Calculated properties

Formula  Symmetry  Theory  Volume per atom [Å3/atom]
TiPdCu2  Pmmn  r²SCAN  13.4